First-principles data

P63/mmc Tl(0001) on Fm-3m BaS(100)
functional: r2SCAN+rVV10
remark: this method failed a lab check: work of separation
work of separation W_sep: 0.49 J/m^2

Fm-3m GeTe(100)/I4/m Ga2Te5(121) junction
functional: r2SCAN+rVV10
work of separation W_sep: 0.44 J/m^2
shortest nearest-neighbour distance across the interface: 2.55 angstrom
interface dipole: -0.76 eV

F-43m BeS(110)/Pnma Mg2SiO4(010) junction
functional: r2SCAN+rVV10
work of separation W_sep: 1.51 J/m^2
shortest nearest-neighbour distance across the interface: 1.59 angstrom
interface dipole: 1.46 eV

Pm-3n Mo3Ge(111) contact to C2/c Y2SiO5(10-1)
functional: r2SCAN+rVV10 with HSE06 band edges
remark: this method failed a lab check: a barrier's change between two metals on one substrate
n-type barrier height: 2.38 eV
p-type barrier height: 4.18 eV

I41/amd Mo2N(100)/Fddd TiGe2(010) junction
functional: r2SCAN+rVV10
work of separation W_sep: 2.70 J/m^2
shortest nearest-neighbour distance across the interface: 1.90 angstrom
CPD: -0.55 eV

Pmmn RuB2(110)/I-43d Cu15Si4(110) junction
functional: r2SCAN+rVV10
work of separation W_sep: 3.23 J/m^2
shortest nearest-neighbour distance across the interface: 2.05 angstrom
CPD: 0.99 eV

F-43m VFeSb(100) covered by I-42m Cu2ZnGeSe4(001)
functional: r2SCAN+rVV10 with HSE06 band edges
valence band step from the substrate to the film: 0.27 eV
conduction band step from the substrate to the film: -0.37 eV

BaHf0.5Sn0.5O3/Ca0.5Pb0.5HfO3 on BaHf0.5Sn0.5O3(001)
functional: a dielectric-dependent hybrid+SOC
remark: this method failed a lab check: barrier for electrons
conduction band step from the first layer to the second layer: -0.716 eV

Pnnm Pd2B(110) contact to P-4m2 AlGaAs2(100) [zincblende (110)]
functional: r2SCAN+rVV10 with HSE06 band edges
remark: this method failed a lab check: a barrier's change between two metals on one substrate
n-type barrier height: 0.97 eV
p-type barrier height: 0.78 eV

Cmcm ZrSi(010)/I4/mmm SnF4(001) junction
functional: r2SCAN+rVV10
remark: this method failed a lab check: work of separation
work of separation W_sep: 0.38 J/m^2

SrSnO3–KNbxSb1−xO3 (x = 0.5) heterointerface, strained to SrSnO3 (001)
functional: a dielectric-dependent hybrid+SOC
remark: this method failed a lab check: barrier for electrons
conduction band step from the first layer to the second layer: 0.165 eV

a-Ge0.9Hf0.1O1.22N0.52/4H-SiC insulator-semiconductor interface
functional: r2SCAN with hybrid band edges
remark: a learned potential made the glass
hole tunneling barrier: 1.626 eV

film of Os(0001) on fluorite-type CdF2(110)
functional: r2SCAN+rVV10
equilibrium interface separation d_eq: 2.15 angstrom

InP(001)–Al interface
functional: r2SCAN with HSE06 band edges
remark: this method failed a lab check: a barrier's change between two contacts on one III–V crystal; this method failed a lab check: a barrier's change between two nitrides or other such compounds on Si or Ge
n-type barrier height: 0.24 eV
p-type barrier height: 1.09 eV
experiment: Al on InP: Schottky barrier for electrons 0.51 eV (n-type), Schottky barrier for holes 0.89 eV ((100) face, 300 K, p-type, chemically etched surface, I-V)

a-Mg2Y2O5/Ge insulator-semiconductor interface
functional: dielectric-dependent PBE0
remark: a learned potential made the glass; this method failed its lab check
calculated E_g of the dielectric: 5.671 eV

largely disordered SrW in contact with a-HfO2
functional: r2SCAN
remark: a learned potential made the glass; this method failed its lab check
metal gate effective work function: 3.294 eV